First-principles data

Within DD-RSH-CAM, Rh at the Zn position in rhombohedral GaInO$_{4}$Zn (R3m) is found to have a Rh–O nearest-neighbour bond length for charge +3 of 1.80 Å, a distance of the Rh atom from the lattice site, charge +3 of 0.19 Å, a Rh–O nearest-neighbour bond length for charge +2 of 1.88 Å, a distance of the Rh atom from the lattice site, charge +2 of 0.23 Å, a Rh–O nearest-neighbour bond length for charge +1 of 2.01 Å and a distance of the Rh atom from the lattice site, charge +1 of 0.18 Å. The removal of one surface atom as H2O(g) on hydroxylated (101) surface of α-cristobalite SiO$_{2}$, initially with 4.9 single silanol groups nm⁻², after adsorbing 3.7 HF nm⁻² (simulation cell with a 1.63 nm² cross-section parallel to the surface) was studied in HSE06//r2SCAN+rVV10 (remark: not checked against measurements; an upper bound), where its energy of removal at the most favourable site found, using surface ligands where any are needed equals 0.62 eV.